Simulation summary

compound & space group & case & functional & remark & result \\
\hline
amorphous In-Zn-O with In:Zn = 1:2 & - & In atom (bonded to 5 O at 2.08 to 2.25 Å), quenched structure 6, no defects & HSE06 on r2SCAN geometries & such values missed their lab check, which had only other elements; a learned potential made the glass & nuclear quadrupole interaction constant C_Q(¹¹⁵In) 239 MHz \\
diamond cubic silicon & Fd$\bar{3}$m & N at an interstitial site next to substitutional Bi (N$_{\mathrm{i}}$–Bi$_{\mathrm{Si}}$), charge +1, spin 1/2, about Cs symmetry, nucleus: Si with 3 Si at 2.34 Å and 1 Bi at 2.71 Å, 6.0 Å from the atom with the most spin & hybrid DFT (HSE06) & sensitive to the k-mesh; the isotropic part lacks core polarization & smallest-magnitude principal value of the ²⁹Si hyperfine tensor -48.8 MHz; ²⁹Si principal hyperfine coupling constant (intermediate in magnitude) -49.7 MHz; silicon-29 hyperfine interaction along the principal axis of strongest coupling -112 MHz \\
H_i in a-Ga-Sn-Zn-O (Ga:Sn:Zn = 1:2:4) & - & hydroxyl O bridging Ga at 1.97 Å, Zn at 2.03 Å and Sn at 2.54 Å, 1.97 Å between H and the next-closest O, defect in the +1 state & DFT (r2SCAN) & a learned potential made the glass; this method's wavenumbers just missed their lab check & O-H stretching frequency in the harmonic approximation 3433 1/cm; O-H bond length 0.981 Å; net atomic charge of H from Bader analysis 0.61 e \\
hydroxylated (0001) slab of wurtzite ZnO (bridging OH: 5.6 nm⁻²) & - & surface O atom (bonded to H and Zn, and to In of the adsorbate; 0.5 Å above the adsorbate-free surface's top heavy atom) beside the adsorbed product of the step O-H* + In(acac)3 → O-In(acac)2* + Hacac, coverage 0.92 × 10¹⁴ cm⁻² & HSE06 ΔSCF on r2SCAN+rVV10 geometries & its lab check passed, but had no case like this; the slab has an unscreened polarization field; the slab's own field lowers the top's lines by roughly 0.2 eV against the substrate's; the product may have lower forms & O 1s binding energy (referenced to the vacuum level of the adsorbate-free surface, calibrated to one measured line) 534.69 eV; ΔBE(O 1s) vs. the substrate peak 1.57 eV \\
N(CH$_3$)$_2$ transfer from adsorbed Al(N(CH$_3$)$_2$)Cl to the Al/Ru-terminated RuAl(110) surface leaving adsorbed AlCl & - & - & harmonic transition-state theory on optB88-vdW//rev-vdW-DF2 & the same calculation in rev-vdW-DF2 missed its lab check on barriers & log10(k$_1$/s⁻¹), forward step, T = 200 °C 7.3; log10(k$_1$/s⁻¹), forward step, T = 300 °C 8.2; log10(k$_1$/s⁻¹), forward step, T = 400 °C 8.8; log10 of the reverse rate constant in s⁻¹ at 300 °C, per site at unit coverages 10.7 \\
Mg$_3$CdTe$_4$ & P$\bar{4}$3m & Ag at an interstitial site (Ag$_{\mathrm{i}}$), chemically ordered alloy, elemental reservoirs (Δμ$_i$ = 0 for all species) & hybrid DFT (HSE06) & a lower state may be missing; not checked against measurements & E$_{form}$ (E$_F$ at midgap) 0.67 eV; q minimizing the formation energy E$_f$(q) at E$_F$ = E$_g$/2 above the VBM 1 e; E$_{form}$ at the VBM (q = +1) -0.71 eV \\
GeS$_2$ glass & - & one NH3 molecule, bottleneck geometry for a single cell: centre to nearest atom of the empty glass 2.23 Å, shortest guest–glass separation N···Ge 2.23 Å & r2SCAN on r2SCAN+rVV10 geometries & not checked against measurements; a learned potential made the glass; a lower path may be missing & bottleneck energy of the easiest permeation path through the glass, relative to the permeant in vacuum 0.17 eV; E$_{TS}$ − E$_{min}$ for diffusion (TS: highest point of the easiest path through the glass, min: lowest-energy site) 1.07 eV \\
zincblende SiGe & - & Cr-on-Si substitution (CrSi), an ordered alloy, charge 0, spin 1, about Td symmetry, nucleus: Cr with 4 Ge at 2.48 Å, part of the defect and with the most spin & hybrid DFT (HSE06) & transition-metal guests' couplings missed their lab check; may be spin-contaminated; the orbital term is left out, and may be large & Fermi contact hyperfine coupling of ⁵³Cr 13.3 MHz; axial part (A∥ − A$_{iso}$)/2 of the ⁵³Cr hyperfine tensor 0.00 MHz \\
AlH(CH$_3$)$_2$* dissociation to Al(CH$_3$)$_2$* + H* over I-precovered (6.8 nm⁻²), Al-terminated θ-CuAl$_2$(001) & - & surface cell area 1.46 nm² & harmonic transition-state theory on rev-vdW-DF2 & this method missed its lab check on clean surfaces' barriers; the surface itself rearranges; the layer rearranges into a higher form than its reference, and a lower one may exist; any barrier to entering the layer is left out & log10 of the reactive sticking probability at 300 °C, assuming no blocking by the layer -2.2 \\
Cu & Fm-3m & solute Co on the (100) surface, unreconstructed, with the step along [011], on the vicinal (9 -1 1) surface with terraces 11.4 Å wide, one Co per 7.6 Å of step, with Co in place of a step-edge Cu atom & RPBE on rescaled PBEsol geometries & - & local magnetic moment on Co 1.8 Bohr magnetons \\
zincblende gallium(III) arsenide & - & O-on-As substitution next to a Mg-on-Ga substitution (OAs–MgGa), Cs geometry, charge q = 0 & DFT (r2SCAN) & - & average O–Ga bond length (2 bonds of the defect O, 64-site supercell, single k-point) 1.968 Å; length of the Mg–O bond at the defect center in a supercell of 64 lattice sites with single-k-point sampling 2.009 Å; net μ$_{spin}$ 0 Bohr magnetons \\
gas-phase dissociation Cu(nacnac)(C2H4)⁻ (rearranged) → Cu(C2H4)⁻ (as loosely held pieces) + nacnac & - & nacnac: N,N'-dimethyl-2,4-pentanediiminato & ωB97M-V//ωB97X-D3(BJ) & not checked against measurements; the ion is at best metastable & energy change on dissociation at 0 K 2.95 eV \\
beta-Ga$_2$O$_3$ (010) (clean surface) & - & Si atom (in H5Si2; bonded to 2 H and Si, and to O of the surface) of reacted Si2H6 (split into H5Si2 (on O) and H (on Ga)), coverage 0.73 × 10¹⁴ cm⁻² & r2SCAN ΔSCF on r2SCAN+rVV10 geometries & its lab check passed, but had no case like this; the surface is metastable, as it has a lower form; other products may be lower & Si 2p3/2 binding energy (referenced to the vacuum level of the adsorbate-free surface, calibrated to one measured line) 107.14 eV \\
amorphous In-Ga-Zn oxide (In:Ga:Zn = 1:3:2) & - & O atom (bonded to 1 In and 2 Ga; 2.85 Å from the defect) at an O vacancy with one H 2.2 Å away (charge -1; as H on metal; the missing O was bonded to 3 Ga; the metals nearest to the vacant site are Ga at 1.6 Å, Ga at 1.6 Å, Ga at 2.5 Å, Ga at 3.2 Å and Ga at 3.3 Å) & LAK on r2SCAN geometries & such values missed their lab check; a learned potential made the glass; metals trap two of the electrons, and in HSE06 such forms are almost never as stable as charge +1 & ¹⁷O QCC (C_Q) 4.76 MHz \\
amorphous In-Ga-Zn oxide (In:Ga:Zn = 10:1:1) & - & Ga atom (bonded to 4 O; to 5 O without the defect; 3.58 Å from the defect) at interstitial H (charge -1; as H on metal; nearest metals In at 1.8 Å, Zn at 2.2 Å, In at 2.8 Å, In at 3.2 Å and In at 3.2 Å) & DFT (r2SCAN) & not checked against measurements; a learned potential made the glass; usually not the lowest form at this charge; includes a lasting rearrangement of the glass; without the cell's charged background, about 0.2 eV higher per unit of positive charge; with the core hole its sign may differ & initial-state gallium 1s core-electron binding energy minus its mean value in the film without defects -0.63 eV; initial-state Ga 1s core-level binding energy shift relative to the same atom in the defect-free structure -0.25 eV \\
alpha-aluminum oxide & - & Mg-on-Al substitution next to a Ga-on-Al substitution (MgAl–GaAl), charge +2, spin 3/2, about C1 symmetry, nucleus: O with 3 Al at 1.90 to 1.99 Å, 2.69 Å from the atom with the most spin, the higher in isotropic coupling's size of 2 such & hybrid DFT (HSE06) & - & ¹⁷O isotropic hyperfine coupling constant -18.3 MHz; electron–nuclear dipolar coupling constant T for ¹⁷O (A∥ = A$_{iso}$ + 2T) -40.4 MHz; ¹⁷O quadrupole coupling constant -12.6 MHz; asymmetry parameter of the electric-field-gradient (EFG) tensor 0.14; Voronoi atomic spin population ρ 0.801 electrons; s-projected spin magnetization within the atom's PAW sphere 0.013 electrons \\
monoclinic P21/c Hf$_{0.5}$Zr$_{0.5}$O$_2$ co-doped with Sr (3.12%) and W (3.12%) on the cation sublattice & - & cell and ions relaxed to zero stress, single Hf$_{15}$Zr$_{15}$SrWO$_{64}$ SQS cell & DFT (LDA) & not checked against measurements & mean electronic dielectric constant 5.22 \\
(101) surface of α-cristobalite SiO$_2$ with 4.9 Q³ silanols per nm² & - & reaction O-SiMe(OMe)2* + H2O → O-SiMe(OH)(OMe)* + MeOH (co-reactant's ligand exchange; following O-H* + SiMe(OMe)3 → O-SiMe(OMe)2* + MeOH; the grafted Si is bonded to one O of the surface), 1.63 nm² supercell & r2SCAN+rVV10 & not checked against measurements & pre-reaction adsorption energy (negative = energetically favorable) -0.76 eV; E$_{rxn}$ (non-interacting reactants to non-interacting products) 0.08 eV; net energy change from isolated reactants to isolated products at the most favorable site examined -0.05 eV; reaction energy from isolated reactants to adsorbed products (before desorption) -0.76 eV; desorption energy of the gaseous byproduct 0.85 eV \\
(111) surface of iridium with 25% of its fcc hollows occupied by oxygen in a 2×2 superstructure & - & C atom (bonded to 2 H and 2 C) of intact adsorbed EtCOOH, coverage 0.98 × 10¹⁴ cm⁻² & r2SCAN ΔSCF on r2SCAN+rVV10 geometries & not checked against measurements; at best metastable, as a reacted form is lower; the hole is probably overscreened in this small cell & core-level C 1s binding-energy shift (relative to C bonded to 2 H and 2 C in gaseous EtCOOH, after adding the adsorbate-free surface's work function) -0.35 eV; final-state (screening) part of the C 1s shift (relative to C bonded to 2 H and 2 C in gaseous EtCOOH, after adding the adsorbate-free surface's work function) -1.53 eV \\
hydroxylated hexagonal La$_2$O$_3$(0001) (10.0 OH/nm²) & - & surface O atom (bonded to H and 2 La, and to Zr of the adsorbate; 0.1 Å above the adsorbate-free surface's top heavy atom) beside the adsorbed product of the step O-H* + Zr(NMe2)4 → O-Zr(NMe2)3* + HNMe2, coverage 0.83 × 10¹⁴ cm⁻² & r2SCAN ΔSCF on r2SCAN+rVV10 geometries & its lab check passed, but had no case like this; one of several forms of this termination; the surface is metastable, as it has a lower form; the product may have lower forms; a little less sure, as it converged slowly & O 1s binding energy (referenced to the vacuum level of the adsorbate-free surface, calibrated to one measured line) 534.75 eV \\
orthorhombic Hf0.5Zr0.5O2 between W(001) electrodes with 6.0 more O per nm² & - & Hf atom (bonded to 6 O at 2.01 to 2.20 Å and 1 H at 2.30 Å; bonded to the added H; 3.0 Å into the orthorhombic Hf0.5Zr0.5O2 from the electrode's outer plane that the polarization points away from) at interstitial H (0.9 Å outside the electrode's outer plane that the polarization points away from) in a stack & DFT (r2SCAN) & one small model of the interface; the stack has a lower, rebuilt form & ground-state QTAIM charge of Hf 2.68 e; number of electrons gained by the core-ionized atom in bands within ~1 eV of E$_F$ 0.25 \\
LaF$_3$(0001) surface & - & ligand transfer F* + Al(CH3)3 → CH3* + AlF(CH3)2, which hands CH3 to a top La atom (originally bonded to 9 F; already with 1 CH3 in place of as many F), 1.33 nm² surface cell & r2SCAN+rVV10 & the ligand ends on another atom & zero-point energy correction to the reaction energy, from separated reactants to separated products 0.00 eV \\
HZO & P2$_1$ & Li at an interstitial site (Li$_{\mathrm{i}}$), ordered alloy & hybrid DFT (HSE06) & - & closest lithium–oxygen distance, charge state +1 1.77 Å; closest lithium–oxygen distance, charge state 0 1.78 Å \\
clean Co(0001) surface & - & I atom (bonded to Hf, and to 2 Co of the surface; one of 3 alike) of intact adsorbed HfI4, coverage 1.19 × 10¹⁴ cm⁻² & RPBE ΔSCF on r2SCAN+rVV10 geometries & not checked against measurements & BE(I 3d5/2) + Φ(adsorbate-free surface) − BE(I 3d5/2, I bonded to Hf in HfI$_4$ gas) -1.47 eV \\